reduced-density amorphous InGaZnO4 (ρ = 5.24 g cm⁻³), O atom (bonded to 1 In, 1 Ga and 1 Zn at 1.83 to 2.10 Å), defect-free, quenched sample 1 / r²SCAN (remark: such values missed their lab check; a learned potential made the glass) / ¹⁷O quadrupolar coupling constant C_Q 5.52 MHz / EFG tensor asymmetry 0.37